First-principles data

Calculations on interstitial Au in alpha-Al2O3 [R-3c] (charge 0, spin 1/2, about C1 symmetry, nucleus: Au with 3 O at 2.13 to 2.23 Å and 4 Al at 2.28 to 2.41 Å, part of the defect and with the most spin) with PBEsol on HSE06 geometries (remark: transition-metal guests' couplings missed their lab check; this charge is never the stable one) yield an isotropic ¹⁹⁷Au hyperfine coupling a of 1706 MHz and an axial ¹⁹⁷Au hyperfine coupling b (A∥ = a + 2b) of 1.46 MHz.

Calculations on Au(i) in 4H-SiC (4H polytype, charge +2, spin 1/2, about Cs symmetry, nucleus: Au with 4 C at 2.04 to 2.38 Å and 1 Si at 2.31 Å, part of the defect, 2.1 Å from the atom with the most spin) with HSE06 (remark: transition-metal guests' couplings missed their lab check; rough, as it's sensitive to the k-mesh; the orbital term is left out, and may be large) yield an isotropic ¹⁹⁷Au hyperfine coupling a of -25.9 MHz and an axial ¹⁹⁷Au hyperfine coupling b (A∥ = a + 2b) of 22.3 MHz.